Computed values

Q: What does r²SCAN give for Mn at the Σ11 (113)[1-10] symmetric tilt grain boundary in fcc Cu (number of solute atoms per unit GB area = 1.18 nm⁻²) (remark: this method missed its lab check)?
A: The E_seg at the most stable site (reference: most stable site in bulk Cu, negative = bound) is -0.13 eV.

Q: What does r²SCAN give for Al diffusion along the coincidence interface of Cu(111) with Ta-terminated WC-type TaN(0001) (4:3 supercell match, relative rotation 30°, with the strain (-0.6% and -0.6%) applied to TaN) (remark: this method missed its lab check; an idealized interface)?
A: The segregation energy, E_seg, with respect to the most stable bulk site in Cu (negative for attraction) is -0.18 eV.